DFT results

Task: estimate the SCAN result for an isolated sheet of SnGeSSe (remark: doubtful).
Answer: conduction band minimum below the vacuum level 3.77 eV

Q: What does PBEsol give for an isolated sheet of boron nitride (under an in-plane biaxial strain of +0.75%)?
A: The conduction band minimum below the vacuum level is 1.34 eV.

Q: What does HSE06@PBE give for an isolated sheet of Bi2Se2Te (under an in-plane biaxial strain of -1.5%)?
A: The conduction band minimum below the vacuum level is 4.48 eV.

Q: What does HSE06 give for an isolated sheet of GeSc2Te4 (uniaxial ε = +1.6% along the shortest lattice translation)?
A: The conduction band minimum below the vacuum level is 4.21 eV.

Q: What does HSEsol give for a sheet of SnBiSbTe4 (remark: doubtful)?
A: The conduction band minimum below the vacuum level is 4.45 eV.

Q: What does PBE give for an isolated sheet of diantimony triselenide?
A: The conduction band minimum below the vacuum level is 4.96 eV.

Q: What does HSE06 give for an isolated sheet of MoWSe4?
A: The conduction band minimum below the vacuum level is 3.50 eV.

Q: What does PBEsol give for an isolated sheet of BiSbTe3?
A: The conduction band minimum below the vacuum level is 4.40 eV.

Task: estimate the LDA result for an isolated sheet of GaIn3Se3S (under an in-plane biaxial strain of +1.5%).
Answer: conduction band minimum below the vacuum level 4.63 eV

Task: estimate the PBE result for an isolated sheet of In2BiSbTe6 (uniaxial ε = -2% along the shortest lattice translation) (remark: doubtful).
Answer: conduction band minimum below the vacuum level 4.93 eV

Q: What does PW91 give for a sheet of InS (on the lattice of InSe)?
A: The conduction band minimum below the vacuum level is 5.19 eV.

Q: What does LDA give for an isolated sheet of tin(II) oxide?
A: The conduction band minimum below the vacuum level is 2.74 eV.

Q: What does revPBE give for an isolated sheet of Sn2GeCdO4 (remark: doubtful)?
A: The conduction band minimum below the vacuum level is 2.89 eV.

Q: What does HSE06@PBE give for an isolated sheet of GaBiSe2Te (using the BiSbSe2Te cell parameters) (remark: doubtful)?
A: The conduction band minimum below the vacuum level is 5.50 eV.

Task: estimate the PBE result for an isolated sheet of MoWO6 (uniaxial ε = +0.5% along the shortest lattice translation) (remark: doubtful).
Answer: conduction band minimum below the vacuum level 6.87 eV

Q: What does PBE give for a sheet of WMoTe4?
A: The conduction band minimum below the vacuum level is 3.73 eV.

Task: estimate the HSEsol result for an isolated sheet of Sn2SeS.
Answer: conduction band minimum below the vacuum level 3.11 eV

Task: estimate the LAK result for an isolated sheet of GeSSe (remark: doubtful).
Answer: conduction band minimum below the vacuum level 5.82 eV

Task: estimate the PBE result for a sheet of SnSSe (remark: doubtful).
Answer: conduction band minimum below the vacuum level 5.80 eV

Q: What does RPBE give for an isolated sheet of elemental phosphorus (uniaxial ε = +1.6% along the shortest lattice translation)?
A: The conduction band minimum below the vacuum level is 3.91 eV.

Task: estimate the r²SCAN+rVV10 result for a sheet of Bi2Ga2SeTe2S3 (remark: doubtful).
Answer: conduction band minimum below the vacuum level 5.02 eV

Task: estimate the PBEsol result for an isolated sheet of MoSeTe (remark: doubtful).
Answer: conduction band minimum below the vacuum level 4.15 eV

Task: estimate the PBE result for an isolated sheet of molybdenum(III) chloride (remark: not the ground state).
Answer: conduction band minimum below the vacuum level 4.76 eV

Q: What does RPBE give for an isolated sheet of dibismuth tritelluride?
A: The conduction band minimum below the vacuum level is 4.36 eV.

Task: estimate the LDA result for an isolated sheet of stannous selenide (remark: doubtful: the k-points may have missed a band edge, or a crossing of bands).
Answer: conduction band minimum below the vacuum level 3.65 eV

Task: estimate the HSE06@PBE result for an isolated sheet of BiLiCl4 (under an in-plane biaxial strain of -0.75%).
Answer: conduction band minimum below the vacuum level 4.34 eV

Q: What does PBEsol give for a sheet of MoSe2?
A: The conduction band minimum below the vacuum level is 3.76 eV.

Task: estimate the PBE result for a sheet of WTe2 (-1.5% uniaxial strain along a shortest lattice vector).
Answer: conduction band minimum below the vacuum level 3.53 eV

Task: estimate the LDA result for a sheet of SnS2 (+0.75% biaxial strain in its plane).
Answer: conduction band minimum below the vacuum level 5.44 eV

Task: estimate the PBE+D3 result for a sheet of H2ZnO2 (+2% biaxial strain in its plane).
Answer: conduction band minimum below the vacuum level 1.28 eV

Q: What does PBE give for an isolated sheet of GeBiSbTe4 (remark: doubtful)?
A: The conduction band minimum below the vacuum level is 4.33 eV.

Task: estimate the r2SCAN result for an isolated sheet of moly disulfide (uniaxial ε = +1% along the shortest lattice translation).
Answer: conduction band minimum below the vacuum level 4.42 eV